DD-r2SCAN gives Hf-site Mg (Mg(Hf)) in polar orthorhombic hafnium dioxide in Pca2_1 (μ_tot(q = +1) = 1 μB, μ_tot(q = 0) = 0 μB, q = 0 in a metastable atomic configuration) (remark: the same atoms are lower as another defect; the carrier changes its orbital on the way; such barriers missed their lab check, and real ones can be far lower) a Marcus capture barrier (hole capture at charge 0) of 0.00 eV.
HISS predicts that Zr-site Ir (Ir(Zr)) in monoclinic zirconium oxide in P2_1/c (spin-polarized, total moment 2 μB at charge state +1 and 1 μB at charge state 0) (remark: the spin is unsure; the host also self-traps holes; such barriers missed their lab check, and real ones can be far lower) has a Marcus capture barrier (hole capture at charge 0) of 0.35 eV.
HISS predicts that Sc on Si's site next to Sc on Si's site in 4H-SiC in P63mc (on the quasi-cubic site of Si and the quasi-cubic site of Si, net spin 0 μB at charge 0 and 1 μB at charge -1, in a metastable form at charge -1) (remark: the spin is unsure; may be a broken-symmetry spin state; such barriers missed their lab check, and real ones can be far lower) has a Marcus capture barrier (hole capture at charge -1) of 0.04 eV.
HISS gives C on Si's site next to a vacancy of O in alpha-quartz SiO2 in P3221 (net spin 1 μB at charge +1 and 0 μB at charge 0, in a metastable form at charge +1) (remark: one charge is never the lowest (negative U); other motions may carry the capture; one vibration describes it poorly; such barriers missed their lab check, and real ones can be far lower) a Marcus capture barrier (electron capture at charge +1) of 0.18 eV.
HSE predicts that a S–S defect pair (S(Si)–S(Si)) in Si (elemental silicon) (spin-polarized, total moment 0 μB at charge state +2 and 1 μB at charge state +1) (remark: such barriers missed their lab check, and real ones can be far lower) has a Marcus capture barrier (electron capture at charge +2) of 1.32 eV.
HISS predicts that a vacancy of Te in ZnTe in F-43m (net spin 0 μB at charge +2 and 1 μB at charge +1) (remark: one charge is never the lowest (negative U); one vibration describes it poorly; such barriers missed their lab check, and real ones can be far lower) has a Marcus capture barrier (hole capture at charge +1) of 0.33 eV.
r²SCAN predicts that Ti-site Mn (Mn(Ti)) in anatase (titania) (spin-polarized, total moment 2 μB at charge state +1 and 3 μB at charge state 0) (remark: the same atoms are lower as another defect; the spin is unsure; may be a broken-symmetry spin state; from an extrapolated curve; such barriers missed their lab check, and real ones can be far lower) has a Marcus capture barrier (electron capture at charge +1) of 0.76 eV.
DD-r2SCAN gives La-site Sn (Sn(La)) in hexagonal lanthanum(III) oxide (μ_tot(q = +1) = 0 μB, μ_tot(q = 0) = 1 μB, q = 0 in a metastable atomic configuration) (remark: one charge is never the lowest (negative U); the carrier changes its orbital on the way; one vibration describes it poorly; the host also self-traps holes; from an extrapolated curve; such barriers missed their lab check, and real ones can be far lower) a Marcus capture barrier (hole capture at charge 0) of 0.32 eV.